Computed values

[r2SCAN] amorphous In-Ga oxide (In:Ga = 2:1), O atom (neighbours In at 2.03 Å (which has 5 O), Ga at 2.08 Å (5 O), In at 2.26 Å (6 O), In at 2.33 Å (6 O); 2.65 Å from the defect) at an O vacancy holding one H (charge -1; as H on metal; the missing O was bonded to 2 In and 1 Ga; nearest metals Ga at 1.8 Å, In at 2.0 Å, In at 2.4 Å, In at 3.4 Å and In at 3.5 Å) (remark: such values missed their lab check; a learned potential made the glass; it may ionize in a larger cell; metals trap two of the electrons, and in HSE06 such forms are almost never as stable as charge +1; includes a lasting rearrangement of the glass): electric quadrupole coupling constant C_Q of the O-17 nucleus = 4.19 MHz, EFG asymmetry parameter η = 0.04
[HSE06 on r2SCAN geometries] a-InGaZnO (In:Ga:Zn = 1:2:1), O atom (bonded to 1 In and 2 Ga; 3.14 Å from the defect) at interstitial H (charge +1; as a hydroxyl; nearest metals Ga at 2.4 Å, Zn at 2.6 Å, Ga at 2.7 Å, Ga at 3.3 Å and In at 3.4 Å) (remark: such values missed their lab check; a learned potential made the glass; the sign means little, as η is near 1): electric quadrupole coupling constant C_Q of the O-17 nucleus = -3.90 MHz
[HSE06 on r2SCAN geometries] amorphous In-Zn oxide (In:Zn = 1:3), O atom (bonded to 4 In at 2.11 to 2.51 Å), defect-free, quenched sample 6 (remark: such values missed their lab check; a learned potential made the glass): electric quadrupole coupling constant C_Q of the O-17 nucleus = 2.12 MHz
[HSE06 on r2SCAN geometries] amorphous GaZnO_x (Ga/Zn = 1/5), O atom (neighbours Zn at 1.92 Å (which has 3 O), Zn at 1.92 Å (5 O), Zn at 1.95 Å (4 O), Zn at 1.96 Å (3 O); 2.53 Å from the defect) at an O vacancy holding one H (charge -1; as H on metal; the missing O was bonded to 4 Zn; nearest metals Zn at 1.6 Å, Zn at 1.7 Å, Zn at 1.7 Å, Zn at 2.2 Å and Zn at 3.5 Å) (remark: such values missed their lab check; a learned potential made the glass; metals trap two of the electrons, and in HSE06 such forms are almost never as stable as charge +1): electric quadrupole coupling constant C_Q of the O-17 nucleus = -1.36 MHz, EFG asymmetry parameter η = 0.19
[HSE06 on r2SCAN geometries] amorphous In-Ga oxide (In:Ga = 1:2), O atom (bonded to 3 Ga; to 1 In and 3 Ga without the defect; 2.53 Å from the defect) at an O vacancy (charge 0; the missing O was bonded to 3 Ga; nearest metals Ga at 1.6 Å, Ga at 1.7 Å, Ga at 2.3 Å, Ga at 2.9 Å and Ga at 3.1 Å) (remark: such values missed their lab check; a learned potential made the glass): electric quadrupole coupling constant C_Q of the O-17 nucleus = 4.77 MHz
[LAK on r2SCAN geometries] amorphous InGaO_x (In/Ga = 1/1), O atom (bonded to 2 In and 1 Ga; 3.55 Å from the defect) at an O vacancy (charge 0; the missing O was bonded to 3 In and 1 Ga; nearest metals In at 1.7 Å, In at 2.0 Å, In at 2.4 Å, Ga at 2.4 Å and Ga at 3.4 Å) (remark: such values missed their lab check; a learned potential made the glass): electric quadrupole coupling constant C_Q of the O-17 nucleus = 5.50 MHz
[r2SCAN] amorphous InZnO_x (In/Zn = 5/1), O atom (bonded to 2 In and 1 Zn; 2.87 Å from the defect) at interstitial H (charge -1; as H on metal; nearest metals Zn at 1.7 Å, In at 2.0 Å, Zn at 2.5 Å, Zn at 3.2 Å and In at 3.3 Å) (remark: such values missed their lab check; a learned potential made the glass; usually not the lowest form at this charge): electric quadrupole coupling constant C_Q of the O-17 nucleus = 4.09 MHz, EFG asymmetry parameter η = 0.44
[r2SCAN] amorphous InGaO_x (In/Ga = 1/5), O atom (bonded to 3 Ga; 3.23 Å from the defect) at interstitial H (charge -1; as a hydroxyl; nearest metals In at 2.5 Å, Ga at 2.6 Å, Ga at 2.6 Å, In at 3.0 Å and Ga at 3.2 Å) (remark: such values missed their lab check; a learned potential made the glass; metals trap two of the electrons, and in HSE06 such forms are almost never as stable as charge +1): electric quadrupole coupling constant C_Q of the O-17 nucleus = 5.74 MHz, EFG asymmetry parameter η = 0.23
[LAK on r2SCAN geometries] amorphous In₂O₃ (a-In₂O₃), O atom (bonded to 4 In; 3.96 Å from the defect) at an O vacancy holding two H (charge 0; as two H on metals; the missing O was bonded to 4 In; nearest metals In at 2.1 Å, In at 2.2 Å, In at 2.4 Å, In at 2.9 Å and In at 3.9 Å) (remark: such values missed their lab check; a learned potential made the glass): electric quadrupole coupling constant C_Q of the O-17 nucleus = 2.01 MHz
[HSE06 on r2SCAN geometries] amorphous GaZnO_x (Ga/Zn = 5/1), O atom (bonded to 3 Ga and 1 Zn; 2.77 Å from the defect) at an O vacancy (charge 0; the missing O was bonded to 3 Ga; nearest metals Ga at 1.4 Å, Ga at 1.6 Å, Ga at 2.0 Å, Ga at 2.8 Å and Zn at 3.1 Å) (remark: such values missed their lab check; a learned potential made the glass; the sign means little, as η is near 1): electric quadrupole coupling constant C_Q of the O-17 nucleus = -3.38 MHz
[r2SCAN] amorphous In-Ga-Zn oxide (In:Ga:Zn = 3:1:1), O atom (bonded to 4 In; 3.31 Å from the defect) at an O vacancy holding two H (charge 0; as two H on metals; the missing O was bonded to 1 In and 2 Ga; nearest metals Ga at 2.0 Å, Ga at 2.2 Å, In at 2.7 Å, In at 3.4 Å and In at 3.6 Å) (remark: such values missed their lab check; a learned potential made the glass): electric quadrupole coupling constant C_Q of the O-17 nucleus = 2.04 MHz, EFG asymmetry parameter η = 0.67
[HSE06 on r2SCAN geometries] a-InGaZnO (In:Ga:Zn = 1:4:1), O atom (bonded to 1 In, 1 Ga and 1 Zn at 1.81 to 2.17 Å), quenched, defect-free, sample ID 5 (remark: such values missed their lab check; a learned potential made the glass): electric quadrupole coupling constant C_Q of the O-17 nucleus = -3.90 MHz